DFT results

the aqueous cleavage of the Si-O bond of Si(NH2)(OH)2-OSiH3 (a cluster model of silicon oxynitride) by HO2⁻ (keeping its O-O bond), 3 further explicit waters, etchant at 1 mol/L, associative path / ωB97M-V/C-PCM//B3LYP-D4 (remark: this method missed its lab check) / Gibbs energy of the third intermediate relative to the separated reactants (adduct, 25 °C): 0.8 kJ/mol / Gibbs energy of the fourth transition state relative to the separated reactants (Si-O breaks, 25 °C): 35.8 kJ/mol / Gibbs energy of the product complex relative to the separated reactants (25 °C): -25.8 kJ/mol
an O vacancy near the interface of monoclinic ZrO2(001) on amorphous SiO2, 3.5 Å into the amorphous SiO2 from interface 2, at a site bonded to 2 Si, Fermi level at the VBM of monoclinic ZrO2, against O2 molecules / HISS (remark: one site in one model; not checked against measurements) / formation energy (charge +1): 3.68 eV / formation energy (charge 0): 5.38 eV
Si(100)-(2×1) passivated with one Br per dimer atom (two per dimer), etch step (*Si)2SiBr2 + HBr(g) → (*Si)SiBr3 + *SiH (HBr breaking the Si-Si back bond; once the site has reacted with 1 Br2), 1.18 nm² surface cell / r2SCAN+rVV10 (remark: includes the strain of a crowded layer; one ligand starts as a bridge to another atom; other bonds change too; the saddle covers only a later part of the step) / zero-point correction to the activation barrier (from the adsorbed state): -0.03 eV / zero-point correction to the transition-state energy (relative to the separated reactants): -0.01 eV
clean monoclinic HfO2(001) slab, surface Hf atom (bonded to 5 O, and to F and Xe of the adsorbate; 1.0 Å below the adsorbate-free surface's top heavy atom) beside reacted XeF2 (split into Xe (on Hf) and 2 × F (on Hf)), coverage 0.95 × 10¹⁴ cm⁻² / PBEsol ΔSCF on r2SCAN+rVV10 geometries (remark: its lab check passed, but had no case like this; the surface is metastable, as it has a lower form; other products may be lower; less sure for a transition metal in a compound) / core-level Hf 4f7/2 binding-energy shift (relative to the substrate's own line): 0.23 eV
glassy In2O3, reaction In-O + H2S → In-SH + H-O of one molecule with one In-O bond, at one 2.32 Å In–O bond chosen for a low-energy product, with the attacked In bonded to 5 O and the leaving O bonded to 4 In at 90°, 105° and 135° to the bond / r2SCAN+rVV10 (remark: a learned potential made the glass) / theoretical gap of the cell at Γ (before the molecule comes): 1.13 eV
Ga1 N1, arsenic–zinc complex (AsN–ZnGa), Q = 0, S = 1/2, point group ~Cs / r2SCAN on HSE06 geometries / net spin on all the As atoms: 0.43 electrons / net spin on all the Ga atoms: 0.05 electrons / net spin on all the N atoms: 0.42 electrons / net spin on all the Zn atoms: 0.10 electrons
Co at the Σ17 (410)[001] symmetric tilt grain boundary in fcc Cu, substituted for Cu, areal solute concentration 1.26 atoms/nm² / PBEsol + Landauer transport (remark: the same calculation in r2SCAN missed its lab check on pure metals' clean boundaries; the functionals differ widely on the added resistance; what a magnetic solute adds depends strongly on the functional; may not be converged) / specific resistance added to the clean boundary's: 0.089 fΩ m² / specific resistance: 0.217 fΩ m² / mean electron reflection probability: 19.8 % / Landauer conductance per area: 0.9125 ×10¹⁵ S/m²
non-crystalline Ga-Zn oxide of metal composition Ga:Zn = 1:5, Zn atom (bonded to 4 O; 3.18 Å from the defect) at an O vacancy (charge 0; the missing O was bonded to 1 Ga and 2 Zn; nearest metals Ga at 1.5 Å, Zn at 1.5 Å, Zn at 1.8 Å, Ga at 3.1 Å and Zn at 3.2 Å) / r²SCAN (remark: such values missed their lab check; a learned potential made the glass) / quadrupole coupling C_Q of ⁶⁷Zn: 41.6 MHz / field-gradient asymmetry η: 0.24
perovskite SrZrO3:In,Ta (1 In_Zr + 1 Ta_Zr per 8 f.u.), lowest-energy ordering found, zero-stress cell, space group P-1, pseudocubic lattice parameters a ≤ b ≤ c, single domain at 0 K under fixed strain / LDA (remark: the same calculation in r2SCAN+rVV10 missed its lab check) / lowest principal static permittivity: 28.9 / middle principal static permittivity: 32.9 / highest principal static permittivity: 35.9
non-crystalline In-Ga oxide of metal composition In:Ga = 3:1, In atom (with a share of the trapped electrons; neighbours O at 2.23, 2.27, 2.32, 2.35 and 2.39 Å; nearest metal In at 2.86 Å; 1.78 Å from the defect) at an O vacancy with one H 3.2 Å away (charge -1; as H on metal; the missing O was bonded to 4 In; the metals nearest to the vacant site are In at 1.8 Å, In at 1.8 Å, In at 2.4 Å, In at 3.8 Å and In at 3.8 Å) / LAK ΔSCF on r2SCAN geometries (remark: not checked against measurements; a learned potential made the glass; metals trap two of the electrons, and in HSE06 such forms are almost never as stable as charge +1; without the cell's charged background, about 0.2 eV higher per unit of positive charge) / core-level In 3d binding-energy shift (relative to its element's mean in the defect-free film): -0.17 eV
pristine α-Al2O3(0001), band of the rock of CH3 bonded to Si (mixed with the Si-C stretch of CH3 bonded to Si; antisymmetric Si-C stretch of CH3 bonded to Si; the 4th highest in wavenumber of 4 such; 2 modes per cell) at the reacting site after the step SiMe3Cl → SiMe3* + Cl*, cell area 1.4 nm² / r2SCAN+rVV10 (remark: other bonds also changed, which the equation doesn't show; the product may have lower forms) / share of the named motion in the band: 51 %
Ta(110) with 7.3 F per nm² on its terrace, etch step *TaOF + *F → TaOF2(g) (the Ta is an adatom, and takes F from the terrace), 1.23 nm² cell / rev-vdW-DF2//r2SCAN+rVV10 (remark: not checked against measurements; a higher saddle may lie on the way; its electronic state is in doubt; the open-shell product is less sure) / overall barrier (largest rise from any state to a later one, desorption included): 4.30 eV
amorphous indium gallium zinc oxide with an atomic ratio of In:Ga:Zn = 4:1:1, O atom (bonded to 2 In and 1 Ga; to 3 In without the defect; 3.83 Å from the defect) at interstitial H (charge +1; as a hydroxyl; nearest metals Ga at 2.6 Å, In at 2.6 Å, In at 2.8 Å, In at 3.0 Å and In at 3.3 Å) / r²SCAN (remark: such values missed their lab check; a learned potential made the glass; the structure isn't a minimum in HSE06; includes a lasting rearrangement of the glass) / quadrupole coupling C_Q of ¹⁷O: 4.77 MHz / field-gradient asymmetry η: 0.77
Si-H bond of Si(SiH3)2F-H, a model cluster for silicon, oxidized by aqueous peroxyacetic acid in the presence of HF, +3 explicit H2O, [preassociated etchant] = 1 M, stepwise oxidation / ωB97M-V/C-PCM//B3LYP-D4 (remark: this method missed its lab check; the change with temperature is unreliable) / log10 of the Eyring rate per bond in s⁻¹ (80 °C, 1 mol/L of preassociated etchant): -4.7
amorphous indium gallium zinc oxide with an atomic ratio of In:Ga:Zn = 10:1:1, O atom (neighbours In at 2.16 Å (which has 5 O), In at 2.18 Å (5 O), Zn at 2.22 Å (5 O), In at 2.29 Å (6 O); 2.15 Å from the defect) at an O vacancy (charge +2; the missing O was bonded to 2 In and 1 Zn; nearest metals Zn at 1.7 Å, In at 2.5 Å, In at 2.6 Å, In at 3.4 Å and In at 3.5 Å) / r2SCAN with half a core hole (remark: such values missed their lab check; a learned potential made the glass) / shift of the onset of the O K-edge absorption (relative to the same atom without the defect): -0.05 eV / shift of the centroid of the O K-edge absorption (relative to the same atom without the defect): -0.09 eV
SrZrO3 perovskite (1 Ca_Zr + 1 O vacancy per 8 f.u.), most stable configuration found, fully relaxed, P1 symmetry, pseudocubic a ≤ b ≤ c, clamped single-domain values at 0 K / LDA (remark: the same calculation in r2SCAN+rVV10 missed its lab check; a very soft mode makes the permittivity uncertain along one axis; the cell is polar, so this may be a frozen ferroelectric's response) / mean static permittivity: 35.8 / static permittivity along a: 42.0 / static permittivity along b: 35.8 / static permittivity along c: 29.5